Computed values

We ran HSE06//r2SCAN+rVV10 on the reaction 1/2 Br2(g) → Br(surface) on Br-covered InP(110) at a coverage of 8.2 Br atoms/nm², starting from the clean surface (lateral cell area of 1.47 nm²) (remark: r2SCAN+rVV10 missed its lab check on metals; a rebuilt layer, which a real surface needn't reach) and found that its coverage-averaged reaction energy, 0 → this coverage is -1.26 eV and its mean energy of reaction for raising the coverage from 5.4 per nm² to this value is -0.81 eV.

When the reaction NH3(g) → N(surface) + 3/2 H2(g) on N-covered Nb(110) at a coverage of 1.1 N atoms/nm², starting from the clean surface (lateral cell area of 0.92 nm²) is calculated with r2SCAN+rVV10 (remark: this method missed its lab check), the coverage-averaged reaction energy, 0 → this coverage is -2.20 eV.

We ran RPBE//r2SCAN+rVV10 on the reaction 1/2 S2(g) → S(surface) on S-covered Ru(101̄0) at a coverage of 1.1 S atoms/nm², starting from the clean surface (lateral cell area of 0.92 nm²) (remark: r2SCAN+rVV10 missed its lab check; r2SCAN+rVV10's magnetism here may be an artefact) and found that its coverage-averaged reaction energy, 0 → this coverage is -3.02 eV.

When the reaction 1/2 O2(g) → O(surface) on O-covered Pd(111) at a coverage of 1.3 O atoms/nm², starting from the clean surface (lateral cell area of 0.79 nm²) is calculated with r2SCAN+rVV10 (remark: this method missed its lab check; its electronic state is in doubt; r2SCAN+rVV10's magnetism here may be an artefact), the coverage-averaged reaction energy, 0 → this coverage is -1.35 eV.

When the reaction Cl(g) → Cl(surface) on reconstructed clean β-Si₃N₄(0001) surface after adsorption of 12.0 Cl/nm² (lateral cell area of 1.50 nm²) is calculated with RPBE//r2SCAN+rVV10 (remark: not checked against measurements; a rebuilt layer, which a real surface needn't reach; its edge-sharing tetrahedra may be unusually reactive), the coverage-averaged reaction energy, 0 → this coverage is -2.49 eV.

When the reaction NH2(surface) + HCl(g) → Cl(surface) + NH3(g) on GaN(0001), with NH2 on three in four of the top Ga atoms and NH3 on the rest, after replacing 1.0 NH2 per nm² by Cl (1.05 nm² cell) is calculated with HSE06//r2SCAN+rVV10 (remark: not checked against measurements; the polar slab has an unscreened field), the coverage-averaged reaction energy, 0 → this coverage is -1.32 eV.